Simulation summary

According to PET-OMat-S+D3(BJ) (machine-learned potential), monoclinic In$_2$Ga$_2$SSe$_3$ [Pm] (-3% (001) biaxial strain) has an elastic strain energy of 14.67 meV per atom and a mean in-plane stress (negative in compression) of -3.177 GPa.